First-principles data

At the HSE06 hybrid DFT level, tetragonal SrAg2SiSe4 [I-42m] shows a calculated VBM–CBM gap of 0.94 eV.